[r²SCAN] MgRhCo2C (space group P4/mmm, tetragonal), ε_biax = +1.5% in the (001) plane: calculated energy band gap = 0.00 eV
[LDA] nickel(II) oxide (space group I4/mmm, tetragonal), 120° spin-spiral state (remark: doubtful): total energy relative to the ferromagnetically initialised calculation = -71.71 meV per Ni atom
[LDA] Ag8Al (space group C2/m) (remark: doubtful): near-Fermi-level density of states (DOS, window half-width ≈ 0.2 eV) = 0.248 states/eV per atom
[r²SCAN] Pd5AuBi4 (space group Immm): near-Fermi-level density of states (DOS, window half-width ≈ 0.2 eV) = 0.444 states/eV per atom
[vdW-DF3-opt1] Ba2Pd3P3 (space group Immm), on the lattice of Ba2Pd3As3: calculated energy band gap = 0.00 eV
[r²SCAN] HfSn3S7Se (space group R3m, rhombohedral), ε_biax = -1.6% in the (0001) plane: calculated smallest direct gap = 0.938 eV
[HSE06] Ta2As2P (space group Cm, monoclinic): near-Fermi-level density of states (DOS, window half-width ≈ 0.2 eV) = 0.425 states/eV per atom
[SevenNet-l3i5 (machine-learned potential)] CuFeCl3I (space group P1, triclinic) (remark: not the ground state): enthalpy of formation = -0.66 eV atom⁻¹
[MS0] HgSbAs (space group P3m1): volume per atom = 24.8 Å^3/atom
[HSE06] PbC2O4 (space group C2/c), +1.6% biaxial strain in the (010) plane: calculated energy band gap = 4.34 eV
[LDA] palmierite-type strontium orthovanadate, ε_biax = +1% in the (10-10) plane: hole effective mass (harmonic mean over directions) = 2.030 m_e
[LDA] BaSrHgGe (space group F-43m): calculated energy band gap = 0.00 eV
[PBEsol] Hf4SnBN4 (space group I4/m): near-Fermi-level density of states (DOS, window half-width ≈ 0.2 eV) = 0.269 states/eV per atom
[LDA] Mg2Pt2ZnIn (space group P-4m2, tetragonal): enthalpy of formation = -0.52 eV atom⁻¹
[LDA] Sc5Ag4Zn (space group P4/mmm, tetragonal), uniaxially strained by -1.5% along [110]: near-Fermi-level density of states (DOS, window half-width ≈ 0.2 eV) = 0.924 states/eV per atom
[rigid-ion Morse (force field)] Mg2ZrTiO6 (space group R3, rhombohedral), (11-20) in-plane biaxial strain of +3%, no out-of-plane cell relaxation: elastic strain energy = 25.80 meV/atom, mean in-plane stress (negative in compression) = 11.64 GPa
[PBEsol] SnPtS4 (space group P-4m2), +2% uniaxial strain along [001]: calculated energy band gap = 1.30 eV
[PET-OMat-S (machine-learned potential)] MnNi5 (space group Imm2, orthorhombic) (remark: not the ground state): bulk modulus B0 = 103 GPa
[r²SCAN] NiPdIn2 (space group Pmm2), -0.5% biaxial strain in the (001) plane: lattice parameter a = 3.198 angstrom, unit-cell edge length b = 4.495 angstrom, lattice parameter c = 13.56 angstrom, volumetric mass density = 10.09 g cm⁻³, average distance from each atom to its closest neighbor = 2.722 angstrom, shortest center-to-vertex distance in the Ni coordination polyhedron = 2.669 angstrom
[HSE06] Y3Ru2Pb (space group P4/mmm, tetragonal): volume per atom = 22.2 Å^3/atom
[PBEsol] Ni3Al (space group I4/mmm): near-Fermi-level density of states (DOS, window half-width ≈ 0.2 eV) = 1.266 states/eV per atom, mean Fermi velocity ⟨vF⟩ = 1.826 10⁵ m/s, Hill shear modulus = 76.01 GPa, Hill Young's modulus EH = 202.6 GPa, energy relative to the Pm-3m phase = 35.80 meV/atom, isotropic Poisson ratio (VRH) = 0.333 [experiment: Ni3Al (L1_2, Pm-3m): Young's modulus 203.1 GPa; Ni3Al (γ', Pm-3m): shear modulus 77 GPa (polycrystalline average), Poisson's ratio 0.308 (polycrystalline average)]
[PBEsol] potassium nickel trichloride (space group Pm-3m, cubic) (remark: not the ground state; doubtful): enthalpy of formation = -1.17 eV atom⁻¹
[PBEsol] Na2MgHgF6 (space group R3, rhombohedral), R3 ordering, 50% unlike pairs: calculated energy band gap = 2.62 eV
[PBEsol] CaAuGe2 (space group Cmcm, orthorhombic): enthalpy of formation = -0.51 eV atom⁻¹
[MACE-MPA-0 (machine-learned potential)] U3Si2B2 (space group I4/mmm, tetragonal): single-crystal elastic constant C44 = 41.94 GPa, isotropic Poisson ratio (VRH) = 0.278, aggregate compressional wave velocity VP = 3.570 km/s, transverse wave speed cT in a polycrystalline solid = 1.980 km/s, Debye temperature from elastic wave velocities = 257.2 K
[r²SCAN] L12 TiPd3 (remark: doubtful: the average over energy may be far from the value at the Fermi level itself, and can even change the other way): near-Fermi-level density of states (DOS, window half-width ≈ 0.2 eV) = 0.511 states/eV per atom, mean Fermi velocity ⟨vF⟩ = 2.264 10⁵ m/s
[LDA] GaAlN2 (space group Cm, monoclinic), (001) in-plane biaxial strain of -2.4%, no out-of-plane cell relaxation: me* = 0.29 m_e
[r²SCAN+rVV10] NbW3Se5Te3 (space group P3m1, trigonal), uniaxially strained by -3% along [0001]: lattice parameter a = 3.432 angstrom, lattice parameter c = 26.14 angstrom, volumetric mass density = 8.855 g cm⁻³, average distance from each atom to its closest neighbor = 2.597 angstrom, shortest center-to-vertex distance in the Se coordination polyhedron = 2.542 angstrom, maximum first-shell Se–neighbour separation r_max = 2.566 angstrom
[r²SCAN] L21 Ni2CuSn: lattice parameter a = 5.922 angstrom, volumetric mass density = 9.583 g cm⁻³, average distance from each atom to its closest neighbor = 2.564 angstrom, shortest Sn nearest-neighbor distance = 2.564 angstrom [experiment: a = 5.934 Å (D0_3)]
[LDA] PtNiGeSi (space group P4mm): volume per atom = 13.5 Å^3/atom
[PBEsol] LaLuCu2O6 (space group R32, rhombohedral): enthalpy of formation = -2.05 eV atom⁻¹
[HSE06] Ag2Zn3In3 (space group R32) (remark: without LO-TO splitting): highest-frequency Γ mode without LO–TO splitting = 220 cm-1